Calculated properties

TiGeSi (C2/c) by DFT-r2SCAN -> modulus of elasticity in shear 106 GPa, Young's modulus E 251 GPa
Zn2SeS (#115) by Boltzmann equation in r2SCAN -> relative coherence contribution to the lattice thermal conductivity at room temperature (BTE, r2SCAN) 0.40 %, anisotropy factor κ_lat(max)/κ_lat(min) at room temperature from the BTE with the r2SCAN meta-GGA 1.13, smallest principal value of the lattice thermal conductivity tensor at room temperature from the Boltzmann transport equation with r²SCAN 17.62 W/(m·K), average phonon linewidth-to-frequency ratio at room temperature from the Boltzmann transport equation with r2SCAN 1.36 %, isotropic average of the lattice thermal conductivity tensor at room temperature (Boltzmann transport, r2SCAN meta-GGA) 19.17 W/(m·K)
CaY2Se2S2 (P2/m) by a fit to the RPA's screening (on r2SCAN's bands) -> inverse range of the dielectric screening 1.23 Å⁻¹
Pb3TiO5 (#25) by r2SCAN+rVV10 -> modulus of elasticity in shear 31 GPa, Young's modulus E 79 GPa
Bi17W3O34 (#1) by r2SCAN+U+rVV10 -> modulus of elasticity in shear 30 GPa, Young's modulus E 77 GPa
LiYS2 (R-3m) by DFT-r2SCAN -> electronic part of the relative permittivity at the r²SCAN level 5.30
cubic tantalum nitride by DFT-r2SCAN -> spectrally averaged (700–1350 nm) volume-normalised absorption of a small nanosphere in water 0.42 μm² per μm³, spectrally averaged (400–700 nm) volume-normalised absorption of a small nanosphere in water 6.1 μm² per μm³
Heusler Ni2HfAl (#225) by the bands' velocities (r2SCAN, with PBEsol's spin-orbit correction) -> r2SCAN plasma frequency 4.61 eV